Computed values

Rb2Si2Se5 in C2/c, -1.2% biaxial strain in the (001) plane; GW (G0W0 from PBEsol); theoretical band gap 3.8 eV
tetragonal Au$_2$BInS$_4$ in I$\bar{4}$, no. 82; DFT (PBEsol) (remark: doubtful: the gap is so narrow that the bands may be crossed or inverted); theoretical band gap 0.0 eV
cubic Br$_6$NbRb$_2$ in Fm$\bar{3}$m, no. 225; DFT (r2SCAN); theoretical band gap 0.0 eV
Zn3Hg2S4Te in Imm2; optB88-vdW; theoretical band gap 0.0 eV
α-CF$_4$ in C2/c, no. 15, at 4 gigapascals; rVV10; theoretical band gap 9.5 eV
orthorhombic Al$_3$As$_3$InP in Pmm2, no. 25, -1.6% strain applied along the [001] axis; DD-RSH-CAM; theoretical band gap 2.0 eV
orthorhombic Cu$_3$IrPt$_2$ in Pmmm, no. 47, using the CoPt$_2$Cu$_3$ cell parameters; OFR2; theoretical band gap 0.0 eV
monoclinic CCl$_3$F$_3$Si in C2/m, no. 12, at 2 gigapascals; HSE06+D3; theoretical band gap 7.8 eV